Computed values

| Crystal | Symmetry | Functional | Calculated E_gap [eV] |
|---|---|---|---|
| TaSnSi₂CGe₃ | #8 | mBEEF | 0.00 |
| GaSc₂Al₃N₆ | #156 | GGA-PBEsol | 0.58 |